a free-standing (100) film of 8 cation layers cut from tetragonal (P42/nmc) HfO2, indexed on a 3.6 × 3.6 × 5.2 Å cell, with 1 HF taken up on each face per 37 Å² cell by r2SCAN+rVV10 (remark: the same calculation in HSE06 missed its lab check; it may have no barrier to the lower form; sensitive to the arrangement of H; only metastable; the k-mesh can miss a band edge) → IP (bulk VBM, average of both sides) 7.62 eV
free-standing (001) slab of polar orthorhombic (Pca21) Hf0.5Zr0.5O2 with 6 cation layers, polar axis along c, alternating Hf/Zr layers, 3 OH⁻ added to the positive face and 3 H⁺ to the negative face per 1×2 cell (53 Å²) by HSE06 on r2SCAN+rVV10 geometries (remark: not checked against measurements; sensitive to the arrangement of H; the k-mesh can miss a band edge) → ionisation potential at the positive polar surface 7.92 eV, ionization energy of the negative polar surface 7.20 eV, Eea (positively polarised face) 2.46 eV, E_vac − E_CBM at the negative polar face 1.74 eV, calculated energy band gap (counting any surface states) 5.45 eV
a free-standing (011) film of 8 cation layers cut from polar orthorhombic (Pca21) ZrO2, polar axis c, at -1.5% biaxial strain, bare, faces named by its polarization as cut by one-shot HSE06 on r2SCAN+rVV10 orbitals and geometries (remark: not checked against measurements; the film left that phase as it relaxed, and what it became depends on the search; the k-mesh can miss a band edge) → ionisation potential at the positive polar surface 6.84 eV, ionization energy of the negative polar surface 6.84 eV, Eea (positively polarised face) 1.63 eV, E_vac − E_CBM at the negative polar face 1.63 eV, calculated energy band gap (counting any surface states) 5.21 eV